With RPBE on r2SCAN geometries, we obtain for the O PKA in hafnium oxide (HfO2) (baddeleyite-type monoclinic cell, a < b < c, β = 99°, recoil atom bonded to 4 Hf, 192-atom supercell at 0 K, PKA direction [1 0.58 -0.25], 31° off the direction to a bonded neighbour, impact parameter 1.0 Å to the O atom 2.8 Å ahead, single trajectory, PKA energy 35.7 eV) (remark: not checked against measurements) a max. PE over trajectory frames (perfect lattice taken as zero) of 25.44 eV.
Calculations on the Sb PKA in gallium antimonide (GaSb) (F-43m, cubic) (primary knock-on atom with 4 bonds to Ga, given 11.9 eV of kinetic energy along [0.32 -0.48 1], 26° from head-on with a bonded neighbor, aimed 1.2 Å wide of the Ga atom 2.4 Å ahead, one 144-atom simulation at 0 K) with HSE06 on r2SCAN geometries (remark: not checked against measurements) yield a max. PE over trajectory frames (perfect lattice taken as zero) of 10.03 eV.
With r2SCAN molecular dynamics, we obtain for the S PKA in tungsten disulfide (WS2) (2H phase, one run with a 24.8 eV PKA bonded to 3 W atoms, 150-atom cell at 0 K, r2SCAN+rVV10 lattice constants, PKA launched ~3° off [10-10] and 65° from the vector to a bonded neighbour, aimed 1.4 Å wide of the W atom 3.7 Å in front) (remark: may be off, as a trajectory didn't conserve energy well) a ΔE_pot at 3.7 fs (relative to the pristine crystal) of 1.13 eV, a ΔE_pot at 5.6 fs (relative to the pristine crystal) of 2.33 eV, a ΔE_pot at 8.55 fs (relative to the pristine crystal) of 4.58 eV, a ΔE_pot at 11.68 fs (relative to the pristine crystal) of 7.04 eV, a ΔE_pot at 17.4 fs (relative to the pristine crystal) of 10.59 eV and a ΔE_pot at 27.4 fs (relative to the pristine crystal) of 12.51 eV.
With RPBE on r2SCAN geometries, we obtain for a recoiling As atom in InGaAs2 (CuAu-ordered zinc blende structure, bonded to 2 Ga and 2 In, 144-atom cell at 0 K, kicked about 3° off [1-1-1], 66° from pointing at a bonded neighbour, on a line that passes 2.3 Å from the As atom 3.7 Å ahead, one trajectory after a recoil of 10.9 eV) (remark: not checked against measurements) a max. PE over trajectory frames (perfect lattice taken as zero) of 8.24 eV.
Calculations on the O PKA in IGZO (InGaZnO4) (layered, Ga/Zn ordering, b < a < c, PKA with 3 In and 1 Zn nearest neighbours, 182 atoms at 0 K, fired roughly 3° away from [100], 60° from the closest bond, track passing 0.9 Å from the In atom 3.9 Å ahead, one simulation of a 14.3 eV kick) with r²SCAN (remark: not checked against measurements; may depend on the k-points and the cell's size) yield a max. PE over trajectory frames (perfect lattice taken as zero) of 11.27 eV.